Computed values

| formula | symmetry | system | method | remark | ²⁷Al isotropic hyperfine coupling constant [MHz] | axial part b of the aluminum-27 hyperfine interaction (A∥ = A_iso + 2b) [MHz] |
|---|---|---|---|---|---|---|
| wurtzite AlN | No. 186 | W replacing Al, charge +1, spin 1, about C3v symmetry, nucleus: Al with 4 N at 1.89 to 1.91 Å, 3.26 Å from the atom with the most spin, mean of 3 alike | DFT-HSE06 | the isotropic part lacks core polarization | 9.52 | 1.00 |